Simulation summary

Formula & Space group & System & Method & Remark & Result \\
\hline
β-MoSi$_{2}$ & - & Ru$_\text{i}$ & r2SCAN & may be far off, from a poor partition & ruthenium Bader net charge at a total defect charge of -2 -2.75 e \\
rutile TiO2 & P42/mnm & Ru on Ti's site & r2SCAN & - & ruthenium Bader net charge at a total defect charge of -2 1.47 e \\
In3AlAs4 & P-43m & Ru on Al's site, an ordered alloy & r2SCAN+rVV10 & - & ruthenium Bader net charge at a total defect charge of +1 0.16 e; ruthenium Bader net charge at a total defect charge of 0 0.14 e \\
tetragonal O$_{3}$PbTi & P4mm, no. 99 & Ru$_\text{Ti}$ & r2SCAN & - & ruthenium Bader net charge at a total defect charge of +2 2.23 e; ruthenium Bader net charge at a total defect charge of +1 2.11 e; ruthenium Bader net charge at a total defect charge of 0 1.87 e; ruthenium Bader net charge at a total defect charge of -1 1.62 e; ruthenium Bader net charge at a total defect charge of -2 1.35 e \\
wurtzite CdS & - & Ru$_\text{i}$ & r2SCAN+rVV10 & - & ruthenium Bader net charge at a total defect charge of +3 0.87 e; ruthenium Bader net charge at a total defect charge of +2 0.65 e; ruthenium Bader net charge at a total defect charge of +1 0.37 e; ruthenium Bader net charge at a total defect charge of 0 0.13 e \\
Al$_{7}$BN$_{8}$ & Cm, no. 8 & Ru$_\text{B}$, ordered alloy & r2SCAN & - & ruthenium Bader net charge at a total defect charge of +3 1.65 e; ruthenium Bader net charge at a total defect charge of +2 1.48 e; ruthenium Bader net charge at a total defect charge of +1 1.27 e; ruthenium Bader net charge at a total defect charge of 0 1.05 e; ruthenium Bader net charge at a total defect charge of -1 0.75 e; ruthenium Bader net charge at a total defect charge of -2 0.42 e \\
α-GeSe & Pnma, no. 62 & Ru$_\text{Ge}$ & r2SCAN+rVV10 & this charge state isn't settled & ruthenium Bader net charge at a total defect charge of -2 0.04 e \\
2H-WS2 & P63/mmc & interstitial Ru & r2SCAN+rVV10 & - & ruthenium Bader net charge at a total defect charge of +2 0.74 e; ruthenium Bader net charge at a total defect charge of -1 0.31 e; ruthenium Bader net charge at a total defect charge of -2 0.23 e \\
Al$_{7}$N$_{8}$Sc & Cm, no. 8 & Ru$_\text{Al}$, alloy with ordered site occupancy, 2a crystallographic site with 4 adjacent nitrogen atoms, 1.91 Å away on average & r2SCAN & - & ruthenium Bader net charge at a total defect charge of +3 1.64 e; ruthenium Bader net charge at a total defect charge of +2 1.48 e; ruthenium Bader net charge at a total defect charge of +1 1.27 e; ruthenium Bader net charge at a total defect charge of 0 1.03 e; ruthenium Bader net charge at a total defect charge of -2 0.35 e; ruthenium Bader net charge at a total defect charge of -3 -0.15 e \\
AlSb & - & Ru$_\text{Al}$ & r2SCAN+rVV10 & this charge state isn't settled & ruthenium Bader net charge at a total defect charge of -1 -0.31 e; ruthenium Bader net charge at a total defect charge of -2 -0.24 e \\
tetragonal BaO$_{3}$Ti & P4mm, no. 99 & Ru$_\text{Ti}$ & r2SCAN & the perfect host is probably unstable at 0 K & ruthenium Bader net charge at a total defect charge of +4 2.43 e; ruthenium Bader net charge at a total defect charge of +3 2.33 e; ruthenium Bader net charge at a total defect charge of +2 2.20 e; ruthenium Bader net charge at a total defect charge of +1 2.08 e; ruthenium Bader net charge at a total defect charge of 0 1.84 e; ruthenium Bader net charge at a total defect charge of -1 1.59 e \\
baddeleyite (O$_{2}$Zr) & - & Ru$_\text{i}$ & r2SCAN & - & ruthenium Bader net charge at a total defect charge of +4 1.71 e; ruthenium Bader net charge at a total defect charge of +3 1.39 e; ruthenium Bader net charge at a total defect charge of +2 1.05 e; ruthenium Bader net charge at a total defect charge of +1 0.67 e; ruthenium Bader net charge at a total defect charge of 0 0.32 e; ruthenium Bader net charge at a total defect charge of -2 -0.26 e \\
Ru(0001) with one atom added on the surface & - & added Ru atom (originally bonded to 3 Ru) carrying 2 Cl and 1 CO, surface unit cell of 1.57 nm² & r2SCAN+rVV10 & a state may be metastable & q$_{Bader}$(Ru) 0.59 e; Q$_{Bader}$(ligands, total) -1.70 e; Δz of the Ru atom (positive outward) 0.34 Å; shortest ruthenium–surface bond length 2.47 Å; remaining surface coordination of the Ru atom, ligands excluded 3 \\